Simulation summary

Task: estimate the DFT-r2SCAN result for orthorhombic V₃Nb₄ in #69 (ISPIN = 1).
Answer: D_calc 7.77 g cm⁻³, crystal binding energy relative to isolated atoms 5.65 eV per atom and DOS at the Fermi level 1.278 per eV per atom

Q: What does DFT-r2SCAN give for pseudowollastonite-type strontium metasilicate?
A: The Wulff shape elongation is 1.438, the flatness of the crystal's equilibrium form is 1.13, the relative area of the most exposed facet family in the Wulff construction is 27 %, the mean surface energy of the equilibrium morphology is 0.85 J m-2 and the formation energy of a 5-nanometer particle is -3.163 eV per atom.